Simulation summary

ZrSnS4, two-dimensional crystal
functional: DFT (PBE)
electron affinity: 6.3 eV

HfO2, two-dimensional crystal, under an in-plane biaxial strain of +1.2%
functional: DFT (PBE)
electron affinity: 2.9 eV

NaNbCl6, two-dimensional crystal, under an in-plane biaxial strain of +1.5%
functional: DFT (PBEsol)
electron affinity: 5.3 eV

Bi2Te3, two-dimensional crystal, under an in-plane biaxial strain of -1%
functional: PW91
electron affinity: 4.3 eV

Ga6Te3Se2S, two-dimensional crystal, under an in-plane biaxial strain of +3%
functional: r²SCAN+D3(BJ)
remark: doubtful
electron affinity: 4.4 eV

NbReS4, two-dimensional crystal
functional: r2SCAN meta-GGA
electron affinity: 4.6 eV

CoBrCl, two-dimensional crystal
functional: PBE+U
electron affinity: 3.9 eV

V2O5, two-dimensional crystal, uniaxial strain ε_xx = -1.5%, x ∥ shortest lattice vector
functional: DFT (PBE)
electron affinity: 6.6 eV

WMo2S6, two-dimensional crystal
functional: rev-vdW-DF2
electron affinity: 4.1 eV

GeYSbSe4, two-dimensional crystal, in the unit cell of GeBiSbSe4
functional: HSE06@PBE
electron affinity: 4.5 eV

Ga3Se2S, sheet
functional: DFT (PBE)
remark: doubtful
electron affinity: 3.9 eV

SnPtSe4, sheet
functional: rSCAN
electron affinity: 4.7 eV

GeS, two-dimensional crystal, under an in-plane biaxial strain of +1.5%
functional: HSE06@PBE
electron affinity: 3.0 eV

ordered MgI0.5Br1.5, two-dimensional crystal
functional: r2SCAN meta-GGA
remark: doubtful
electron affinity: 2.8 eV

InS, two-dimensional crystal, in the unit cell of InSe
functional: LAK
electron affinity: 5.0 eV

ordered AlSe0.5S0.5, two-dimensional crystal
functional: DFT (PBE)
remark: doubtful
electron affinity: 4.0 eV

In2SeS, sheet
functional: DFT (PBEsol)
remark: doubtful
electron affinity: 4.5 eV

BiSbSe3, two-dimensional crystal, uniaxial strain ε_xx = +1%, x ∥ shortest lattice vector
functional: DFT (PBEsol)
electron affinity: 5.1 eV

ordered In0.5Ga0.5Se, two-dimensional crystal, under an in-plane biaxial strain of +1.5%
functional: LAK
remark: doubtful
electron affinity: 4.6 eV

AlCl3, two-dimensional crystal, under an in-plane biaxial strain of +1%
functional: r2SCAN meta-GGA
electron affinity: 2.0 eV

Ge2NBr, sheet
functional: PW91
electron affinity: 4.2 eV

Mo3S4Te2, two-dimensional crystal, uniaxial strain ε_xx = +0.8%, x ∥ shortest lattice vector
functional: DFT (PBE)
remark: doubtful
electron affinity: 3.3 eV

Sb2S3, sheet, +0.75% biaxial strain in its plane
functional: DFT (PBEsol)
electron affinity: 4.3 eV

WTe2, two-dimensional crystal, under an in-plane biaxial strain of -0.8%
functional: DFT (PBE)
electron affinity: 3.5 eV